Calculated properties

Calculations on hexagonal TiPd3 (space group P6_3/mmc, hexagonal) with DFT-LDA yield a rigidity modulus of 79 GPa and a modulus of elasticity of 213 GPa.
Calculations on monoclinic TlY5Al12N18 (space group Cm, monoclinic) with r²SCANh yield a calculated band gap of 3.05 eV.
Calculations on the (110) surface of pyrochlore La2Hf2O7 (space group Fd-3m) with r2SCAN meta-GGA yield a surface energy σ of 1.23 J/m^2.
With r²SCAN+rVV10, we obtain for orthorhombic NbS2 (space group Ama2, orthorhombic) (remark: the magnetic order is undecided) a largest local moment of 0.47 μ_B, a μ_0M_s of 0.00 T and a lowest energy among non-FM spin configurations, referenced to FM of -2 meV per magnetic atom.
With r²SCAN+rVV10, we obtain for rhombohedral SrY2Al2Ge2Te3 (space group R3m, rhombohedral) a rigidity modulus of 21 GPa and a modulus of elasticity of 53 GPa.
Calculations on the (102) face of tetragonal LiAlTe2 (space group I-42d, tetragonal) with r²SCAN+rVV10 yield a surface energy σ of 0.51 J/m^2.
Calculations on the (130) face of orthorhombic V3Be2Si (space group Cmcm, orthorhombic) with r2SCAN meta-GGA yield a surface energy σ of 2.94 J/m^2.
With r²SCAN, against HSE06's band edges, we obtain for Ca at the Dy position in monoclinic Nd6Dy9H4O15F11 (space group Cm, monoclinic) (remark: 4f levels left out) a donor transition level below the conduction band minimum of 2.81 eV, an acceptor ionization energy of 2.62 eV and an ionisation energy of the defect's deepest level with respect to the closer band edge of 2.62 eV.
With r2SCAN meta-GGA, we obtain for orthorhombic PtGe3O8 (space group Pnn2, orthorhombic) a crystallographic density Dx of 7.83 g/cc and a crystal binding energy relative to isolated atoms of 4.81 eV/atom.
With r2SCAN meta-GGA, we obtain for cubic Zr3Sn (space group Pm-3m, cubic) a calculated band gap of 0.00 eV. In experiments on Zr3Sn (A15, Pm-3n), the band gap is 0 eV (a metal, no gap).
With r2SCAN meta-GGA, we obtain for orthorhombic Ir5Ge3 (space group Pbam, orthorhombic) a K0 of 225 GPa.
Calculations on monoclinic Ca4Ta2O9 (space group P2_1/c, monoclinic) with r2SCAN meta-GGA yield a heat of formation of -3.34 eV/atom.
With r²SCAN+rVV10, we obtain for Li3As4O12 (space group C2/m) (remark: the magnetic order is undecided) a net magnetic moment μ of 0.05 μB/atom.
With r²SCAN+U, we obtain for trigonal BaPbCdF6 (space group P3m1, trigonal) a rigidity modulus of 20 GPa and a modulus of elasticity of 55 GPa.
Calculations on triclinic Cu2Mo2O7 (space group P-1, triclinic) with r²SCAN+U yield a rigidity modulus of 29 GPa and a modulus of elasticity of 75 GPa.
Calculations on the (001) face of tetragonal Sr3MgGeTe2 (space group P4/nmm, tetragonal) with r²SCAN+rVV10 yield a surface energy σ of 0.39 J/m^2.
With r2SCAN meta-GGA, we obtain for WSb2O6 (space group Pc) a crystallographic density Dx of 6.77 g/cc, an energy relative to the most stable decomposition products of -22 meV per atom and a crystal binding energy relative to isolated atoms of 5.18 eV/atom. In the lab, WSb2O6 (tungstibite, P21212) shows a density of 6.9 g/cm³ (single crystal).
Calculations on rhombohedral LiBaLaMoO6 (space group R3, rhombohedral) with r2SCAN meta-GGA yield a crystallographic density Dx of 6.11 g/cc, an energy relative to the most stable decomposition products of 32 meV per atom and a crystal binding energy relative to isolated atoms of 5.88 eV/atom.
With r2SCAN meta-GGA, we obtain for monoclinic RbBi3O5 (space group P2_1/c, monoclinic) a surface energy weighted by Wulff facet area fractions of 0.33 J/m^2, a largest {hkl} Wulff area fraction of 41 %, a degree of flatness of the equilibrium particle shape of 1.15, an elongation of the Wulff shape of 1.47, a particle sphericity from the Wulff construction of 0.88 and a ΔEf (5 nm particle) of -1.322 eV/atom.
With HSE06 hybrid DFT, we obtain for monoclinic Be(HCO3)2 (space group C2/c, monoclinic) a calculated minimum vertical gap between the valence and conduction bands of 7.97 eV.
With r²SCAN+rVV10, we obtain for the (001) face of triclinic Mn3PtO4(OH)8 (space group P-1, triclinic) (remark: the crystal distorts in a learned potential) an E_vac − E_VBM (semilocal DFT) of 6.04 eV and a depth of the conduction band minimum below the vacuum level in semilocal DFT of 4.91 eV.
With r2SCAN meta-GGA, we obtain for hexagonal Pr23Mg4Pt7 (space group P6_3mc, hexagonal) a heat of formation of -0.59 eV/atom.
With RPBE, we obtain for rhombohedral Sn5As6 (space group R3m, rhombohedral) (remark: on (0001)) a potential of zero charge (RPBE) of 0.09 V and a double-layer capacitance (RPBE) of 12.3 μF/cm².
With HSE06 hybrid DFT, we obtain for rhombohedral AlGeS3 (space group R-3, rhombohedral) a calculated band gap of 2.78 eV.
Calculations on NdAg7Mn7InF48 (space group P1) with r²SCAN+U yield a crystallographic density Dx of 4.57 g/cc and an energy relative to the most stable decomposition products of 24 meV per atom.
With r2SCAN meta-GGA, we obtain for Ti2FeCo3GaGe (space group R3m) a net magnetic moment μ of 0.00 μB/atom.
Calculations on hexagonal Y2Ni2I (space group P6_3/mmc, hexagonal) with r2SCAN meta-GGA yield a V/N of 23.2 Å^3/atom.
Calculations on orthorhombic RhNbO4 (space group Pna2_1, orthorhombic) with HSEsol yield a V/N of 10.6 Å^3/atom.
Calculations on triclinic Sn7Ge15IrO44(AsO4) (space group P1, triclinic) with r2SCAN meta-GGA yield a rigidity modulus of 50 GPa and a modulus of elasticity of 124 GPa.
Calculations on WPt3 (space group R-3m) with r2SCAN meta-GGA yield a heat of formation of -0.14 eV/atom.
With HSE06 hybrid DFT, we obtain for rhombohedral LiTa(BO3)2 (space group R-3, rhombohedral) a V/N of 10.0 Å^3/atom.
Calculations on tetragonal YCo4B4 (space group P4_2/nmc, tetragonal) with r2SCAN meta-GGA yield a rigidity modulus of 117 GPa and a modulus of elasticity of 302 GPa.